Computed values

According to a mean-field microkinetic model on RPBE//rev-vdW-DF2 (worse than guessing on published processes), thermal ALD of Al$_3$Ti on Al-terminated Al$_3$Ti(110) using TiBr$_4$ followed by AlH$_3$(N(CH$_3$)$_3$) (doses: 10 Pa for 2 s then 100 Pa for 10 s, with 5 s purges) (remark: this model missed its lab check; some by-products' volatility is assumed; saturation is unsure, as dense layers rebuild the surface; the cycles deposit an excess of the co-reactant's metal; the amount may depend on the film's assumed reach; the co-reactant alone keeps depositing its own metal) has a net Al deposition per ALD cycle at 200 °C of 1.7e+06 atoms/nm², a net Ti deposition per ALD cycle at 200 °C of 0.00 atoms/nm², a net Al deposition per ALD cycle at 300 °C of 1.6e+06 atoms/nm², a net Ti deposition per ALD cycle at 300 °C of 0.00 atoms/nm², a net Al deposition per ALD cycle at 400 °C of 720000 atoms/nm² and a net Ti deposition per ALD cycle at 400 °C of 0.00 atoms/nm².